According to HSE06 on r2SCAN+rVV10 geometries, orthorhombic antipolar Hf0.75Zr0.25O2 (space group No. 61, Pbca) containing scandium on 6.25% of its cation sites and charge-balancing oxygen vacancies on 1.56% of its O sites (cell and ions relaxed to zero stress, single Hf23Zr7Sc2O63 SQS cell) (remark: not checked against measurements) has a highest occupied state relative to that of the ferroelectric Pca2_1 phase (anion alignment) of -0.10 eV and a conduction band edge relative to that of the polar Pca21 phase, with levels aligned at the anions of -0.02 eV.

According to RPBE//rev-vdW-DF2, the reaction Mo((CH3)3CN)2(N(CH3)2)2* → Mo((CH3)3CN)(N(CH3)2)2* + (CH3)3CN* on Mo(321) precovered with 3.0 N(CH3)2 per nm² (cell cross-section 1.67 nm^2) (remark: the program warned about an electronic state; an adsorbed state may be short-lived; the saddle has no imaginary mode on a rigid slab; the reactant is unbound in this method, so this means little) has an activation barrier relative to the adsorbed reactant of 7.38 eV.

At the PBEsol on r2SCAN geometries level, solute Mn atoms in B2 Hf1 (space group P6/mmm, #191) (chemical potentials bounded by the elemental phases or spontaneous vacancy formation, competing compounds not considered) (remark: not checked against measurements; may not be converged with the cell's size; this route is in doubt) shows an equilibrium activation energy for diffusion by the interstitial mechanism, relative to its most stable site (Hf-rich limit) of 6.47 eV and an equilibrium activation energy for diffusion by the interstitial mechanism, relative to its most stable site (B-rich limit) of 9.71 eV.

At the rev-vdW-DF2 level, the band of the bend of OH bonded to Si (mixed with the Si-O stretch of OH bonded to Si; the higher in wavenumber of 2 such; one mode per cell) at the reacting site after the step O-HfCl3* + HCOOH → O-HfCl2(O2CH)* + HCl (earlier: HfCl4 binds at O-H and loses Cl as HCl) on α-cristobalite SiO2(101) with a single-silanol density of 4.9 nm⁻² (supercell cross-section 1.6 nm²) (remark: not checked against measurements; the product may have lower forms) shows an IR intensity per cell with the field normal to the surface of 29 km/mol.

According to PW6B95-D3(BJ)//ωB97X-D3(BJ), the reactant complex of the gas-phase abstraction Al(C2H5)3 + Br → Al(CH3CH)(C2H5)2 + HBr (doublet) (remark: not checked against measurements) has an enthalpy relative to the separated reactants at 298 K of -182.4 kJ mol⁻¹.

According to r²SCAN, Ag migration by the interstitial mechanism in MoC (space group P-6m2) (remark: not checked against measurements) has an in-plane migration barrier, (001) plane of 1.90 eV, a migration barrier in all three dimensions of 3.14 eV, a highest saddle-point energy along the Ag diffusion path relative to bulk Ag of 13.51 eV, a true interstitial energy above the ground-state configuration on a host lattice site of 1.19 eV and a migration barrier for purely interstitial diffusion, without occupying a host lattice site of 3.24 eV.

At the DD-PBE0 on HSE06 geometries level, the complex formed by a substitutional N dopant and a substitutional N dopant in C (space group Fd-3m, #227) (charge +1, spin 1/2, about D3d symmetry, nucleus: C with 4 C at 1.53 to 1.54 Å, 2.92 Å from the atom with the most spin, mean of 6 alike) shows an isotropic HFCC for ¹³C of 0.55 MHz, a b(¹³C) (where A∥ = a + 2b) of 0.49 MHz and a ∫(ρ↑ − ρ↓) dV over the atom's Voronoi cell of 0.000 electrons.

At the LAK on r2SCAN geometries level, an O atom (neighbours Ga at 1.92 Å (which has 4 O), Zn at 2.16 Å (4 O), In at 2.16 Å (6 O), In at 2.23 Å (5 O); 1.53 Å from the defect) at an O vacancy (charge +2; the missing O was bonded to 1 In and 2 Ga; nearest metals Ga at 2.0 Å, In at 2.1 Å, In at 2.8 Å, Ga at 3.0 Å and Ga at 3.1 Å) in amorphous InGaZnO4 quenched at 270 K/ps (remark: such values missed their lab check; a learned potential made the glass) shows a C_Q(¹⁷O) of 1.66 MHz and a η (EFG) of 0.14.

According to r2SCAN+rVV10, P21/c HfO2 with 6.25% of the cations replaced by Al and 3.12% by W (cell and ions relaxed to zero stress, single Hf29Al2WO64 SQS cell) has an ECN(O) of 3.3 and an average bond length of O of 2.101 Å.

At the HISS level, oxygen interstitial close to the amorphous Al2O3/amorphous SiO2 interface (2.7 Å into amorphous Al2O3 from interface 1, bonded to 1 Al + 1 Si at charge 0 and to 3 Al at charge -2, EF at the VBM of amorphous Al2O3, vs O2 molecules) (remark: one site in one model; its depth differs with its charge; not checked against measurements) shows a formation energy, charge state -1 of 4.01 eV.

According to HSE06 on r2SCAN+rVV10 geometries, tetragonal (P42/nmc) HfO2 with La on 6.25% of the cation sites and Ta on 6.25% of the cation sites (clamped to the polar phase's (001) plane at -2% biaxial strain, in its own lowest orientation, one quasi-random Hf28La2Ta2O64 cell) (remark: not checked against measurements; the tetragonal cell is distorted, and is tetragonal only on average) has a calculated band gap (counting any defect levels) of 5.6 eV.

At the HSE level, Li on Ga's site next to Zn on Ga's site in wurtzite GaN (space group P63mc) (charge -1, spin 1, about Cs symmetry, nucleus: N with 3 Ga at 1.95 Å and 1 Li at 2.28 Å, with the most spin) shows a p-orbital spin population in the atom's PAW sphere of 0.510 electrons.